calcium chloride [P42/mnm], (110) surface
functional: r2SCAN meta-GGA
ionization potential (IP): 7.77 eV

CsK2LiGe4 [Pnma], (001) surface
functional: r2SCAN meta-GGA
ionization potential (IP): 2.31 eV

PNF2 [Cmc21], (100) surface
functional: r2SCAN+rVV10
ionization potential (IP): 7.81 eV

scandium arsenate [I41/a], (001) surface
functional: r2SCAN meta-GGA
ionization potential (IP): 8.12 eV

Cs2PbCdO4 [I-4], (100) surface
functional: r2SCAN meta-GGA
ionization potential (IP): 5.53 eV

metaboric acid [P212121], (001) surface
functional: r2SCAN meta-GGA
ionization potential (IP): 7.97 eV

Mg2Fe3SbO9 [P63/mcm], (10-10) surface
functional: r2SCAN+U
ionization potential (IP): 5.05 eV

Ba2PaVO6 [Fm-3m], (111) surface
functional: r2SCAN meta-GGA
ionization potential (IP): 2.04 eV

SrF2 [Pnma], (011) surface
functional: r2SCAN meta-GGA
ionization potential (IP): 7.98 eV
experiment: SrF2 (Fm-3m): ionisation energy 10.96 eV (printed as work function, Fermi energy plus half the gap)

Cu2NiO3 [C2/m], (10-1) surface
functional: r2SCAN+U
ionization potential (IP): 5.36 eV

strontium iodide [Fm-3m], (111) surface
functional: r2SCAN meta-GGA
ionization potential (IP): 6.52 eV

Mn(N2H4)(SO4) [Pccn], (101) surface
functional: r2SCAN meta-GGA
ionization potential (IP): 5.72 eV

hexagonal FeInO3 [P63/mmc], (10-10) surface
functional: r2SCAN+U+rVV10
ionization potential (IP): 5.79 eV

Ba3Sc4O9 [R-3], (01-12) surface
functional: r2SCAN meta-GGA
ionization potential (IP): 4.33 eV

Ca3YAlTi3O12 [Pc], (010) surface
functional: r2SCAN meta-GGA
ionization potential (IP): 6.42 eV

K2NiF4-type C2S [I4/mmm], (001) surface
functional: r2SCAN meta-GGA
ionization potential (IP): 4.07 eV

CdO [Fm-3m], (100) surface
functional: r2SCAN meta-GGA
ionization potential (IP): 4.98 eV

ZnGaAlAs2Se [P3m1], (11-20) surface
functional: r2SCAN meta-GGA
ionization potential (IP): 5.58 eV

BiPaS4 [Pmc21], (010) surface
functional: r2SCAN+rVV10
ionization potential (IP): 5.32 eV

CsAgMoS4 [P4/n], (100) surface
functional: r2SCAN+rVV10
ionization potential (IP): 5.75 eV

CdHf2O5 [Cmcm], (110) surface
functional: r2SCAN meta-GGA
ionization potential (IP): 6.37 eV

BaSb2Te4 [I-42d], (100) surface
functional: r2SCAN meta-GGA
ionization potential (IP): 4.81 eV

MgBeTe2 [I-42d], (102) surface
functional: r2SCAN+rVV10
ionization potential (IP): 5.76 eV

Li4OCl2 [I4/mmm], (001) surface
functional: r2SCAN meta-GGA
ionization potential (IP): 6.09 eV